When an Al atom (in C2H6Al; bonded to 2 C, and to 2 O of the surface) of the adsorbed product of the step O-H* + AlMe3 → O-AlMe2* + CH4 on hydroxylated α-Al2O3(0001) termination with 15.3 μ-OH/nm² (coverage 0.73 per nm²) is calculated with HSE06 ΔSCF on r2SCAN+rVV10 geometries (remark: not checked against measurements; the product may have lower forms), the Al 2p3/2 binding energy shift relative to Al bonded to 3 C in gas-phase trimethylaluminum is -2.10 eV.